DFT results

With HSE, we obtain for AlFeRhZr (F4̄3m) a calculated band-gap energy of 0.69 eV.

Calculations on Cr₂HfKO₈ (C2/m) with r²SCAN+U yield a Cr local moment of 0.44 μB.

With r²SCAN+rVV10, we obtain for C12H8Cl2CoN4S2 (P-1) an average electron effective mass of 18.00 mₑ.

With r²SCAN+rVV10, we obtain for BiSb₃Te₆ (R3̄m) an average electron effective mass of 0.17 mₑ.